Within LAK on r2SCAN geometries, an O atom (bonded to 2 In and 1 Ga at 1.84 to 2.26 Å) in a-InGaZnO₄ cooled at a rate of 270 × 10¹² K/s (pristine, quenched model 8) (remark: such values missed their lab check; a learned potential made the glass) is found to have a quadrupole coupling C_Q of ¹⁷O of 3.90 MHz.
An O atom (bonded to 3 In and 1 Zn; to 2 In and 2 Zn without the defect; 2.86 Å from the defect) at an O vacancy holding one H (charge +1; as H on metal; the missing O was bonded to 4 In and 1 Zn; nearest metals Zn at 1.9 Å, In at 2.4 Å, In at 2.6 Å, In at 2.8 Å and In at 2.8 Å) in indium zinc oxide (amorphous, 5 In per 1 Zn) was studied in r²SCAN (remark: such values missed their lab check; a learned potential made the glass), where its quadrupole coupling C_Q of ¹⁷O equals -2.34 MHz and its field-gradient asymmetry η equals 0.37.
Within r²SCAN, an O atom (bonded to 4 Ga; to 3 Ga without the defect; 2.63 Å from the defect) at an O vacancy holding one H (charge +1; as H on metal; the missing O was bonded to 3 Ga; nearest metals Ga at 1.7 Å, Ga at 1.8 Å, Ga at 2.2 Å, Ga at 3.5 Å and Ga at 3.5 Å) in gallium zinc oxide (amorphous, 5 Ga per 1 Zn) (remark: such values missed their lab check; a learned potential made the glass) is found to have a quadrupole coupling C_Q of ¹⁷O of 2.93 MHz and a field-gradient asymmetry η of 0.51.
Within LAK on r2SCAN geometries, an O atom (bonded to 1 In, 1 Ga and 2 Zn; 3.41 Å from the defect) at interstitial H (charge -1; as a hydroxyl; nearest metals Zn at 2.4 Å, Zn at 2.4 Å, Zn at 2.6 Å, Ga at 2.7 Å and Ga at 2.8 Å) in amorphous 1:3:6 indium-gallium-zinc oxide (remark: such values missed their lab check; a learned potential made the glass; metals trap two of the electrons, and in HSE06 such forms are almost never as stable as charge +1; includes a lasting rearrangement of the glass) is found to have a quadrupole coupling C_Q of ¹⁷O of -3.00 MHz.
Within LAK on r2SCAN geometries, an O atom (bonded to 1 In and 3 Zn at 1.96 to 2.21 Å) in amorphous In-Zn oxide (In:Zn = 1:2) (defect-free, quenched sample 1) (remark: such values missed their lab check; a learned potential made the glass) is found to have a quadrupole coupling C_Q of ¹⁷O of 4.19 MHz.
Within LAK on r2SCAN geometries, an O atom (bonded to 3 In and 1 Zn; 2.68 Å from the defect) at interstitial H (charge -1; as a hydroxyl; nearest metals In at 2.6 Å, In at 2.6 Å, Zn at 2.7 Å, In at 2.7 Å and Zn at 2.7 Å) in amorphous In-Zn oxide (In:Zn = 1:1) (remark: such values missed their lab check; a learned potential made the glass; the structure isn't a minimum in HSE06; it may ionize in a larger cell; metals trap two of the electrons, and in HSE06 such forms are almost never as stable as charge +1; includes a lasting rearrangement of the glass) is found to have a quadrupole coupling C_Q of ¹⁷O of -2.32 MHz.
Within LAK on r2SCAN geometries, an O atom (bonded to 3 Ga; 2.43 Å from the defect) at an O vacancy holding one H (charge +1; as H on metal; the missing O was bonded to 4 Ga; nearest metals Ga at 1.8 Å, Ga at 2.1 Å, Ga at 2.2 Å, Ga at 2.3 Å and Ga at 3.4 Å) in amorphous Ga₂O₃ (a-Ga₂O₃) (remark: such values missed their lab check; a learned potential made the glass) is found to have a quadrupole coupling C_Q of ¹⁷O of 5.65 MHz.
An O atom (neighbours Ga at 1.88 Å (which has 4 O), Zn at 1.96 Å (4 O), In at 2.16 Å (4 O), Zn at 2.28 Å (4 O); 2.61 Å from the defect) at an O vacancy holding one H (charge +1; as H on metal; the missing O was bonded to 1 In, 1 Ga and 1 Zn; nearest metals Ga at 1.6 Å, In at 2.1 Å, Zn at 2.4 Å, Zn at 3.2 Å and Zn at 3.3 Å) in amorphous 1:1:2 indium-gallium-zinc oxide was studied in r²SCAN (remark: such values missed their lab check; a learned potential made the glass), where its quadrupole coupling C_Q of ¹⁷O equals -3.02 MHz and its field-gradient asymmetry η equals 0.74.
An O atom (bonded to 2 Ga and 2 Zn; 3.88 Å from the defect) at an O vacancy (charge +2; the missing O was bonded to 1 Ga and 3 Zn; nearest metals Ga at 2.1 Å, Zn at 2.2 Å, Zn at 2.4 Å, Zn at 3.1 Å and Zn at 3.1 Å) in amorphous Ga-Zn oxide (Ga:Zn = 1:2) was studied in LAK on r2SCAN geometries (remark: such values missed their lab check; a learned potential made the glass), where its quadrupole coupling C_Q of ¹⁷O equals 3.99 MHz.
Within LAK on r2SCAN geometries, an O atom (bonded to 3 In and 1 Ga; 2.82 Å from the defect) at an O vacancy holding two H (charge +2; as one H on metal and a hydroxyl; the missing O was bonded to 2 In, 1 Ga and 1 Zn; nearest metals In at 2.0 Å, In at 2.2 Å, Ga at 2.2 Å, Zn at 2.9 Å and Ga at 3.4 Å) in amorphous 3:1:2 indium-gallium-zinc oxide (remark: such values missed their lab check; a learned potential made the glass) is found to have a quadrupole coupling C_Q of ¹⁷O of -2.58 MHz.
An O atom (bonded to 1 Ga and 3 Zn at 1.92 to 2.15 Å) in amorphous Ga-Zn oxide (Ga:Zn = 1:5) (defect-free, quenched sample 1) was studied in HSE06 on r2SCAN geometries (remark: such values missed their lab check; a learned potential made the glass), where its quadrupole coupling C_Q of ¹⁷O equals -2.44 MHz.
Within HSE06 on r2SCAN geometries, an O atom (bonded to 3 Ga; 2.85 Å from the defect) at an O vacancy holding two H (charge +2; as one H on metal and a hydroxyl; the missing O was bonded to 1 In, 1 Ga and 2 Zn; nearest metals Ga at 1.7 Å, Zn at 2.1 Å, Zn at 2.3 Å, In at 2.8 Å and Ga at 3.5 Å) in amorphous In-Ga-Zn oxide (In:Ga:Zn = 1:3:2) (remark: such values missed their lab check; a learned potential made the glass) is found to have a quadrupole coupling C_Q of ¹⁷O of 6.45 MHz.